formula; space group; system; method; result; observed
Cs2GeCl6; Fm-3m; -; r2SCAN; "mass density 3.328 g/cm^3; mean nearest-neighbour (NN) spacing 2.615 Å; a-axis length 10.32 Å; mean distance d_avg of the 6 nearest atoms from the Ge site 2.316 Å"; density 3.45 g/cm³ ((NH4)2PtCl6 type, single crystal), a = 10.2 Å (cubic)
cubic AlP; -; -1% strain applied along the [001] axis; PBEsol; "mass density 2.358 g/cm^3; mean nearest-neighbour (NN) spacing 2.367 Å; d_min(Al–first shell) 2.367 Å; largest Al–ligand distance in the first coordination shell 2.367 Å; ⟨ε_⊥⟩ 0.346 %"; unstrained AlP (cubic, F-43m): density 2.4 g/cm³ (300 K)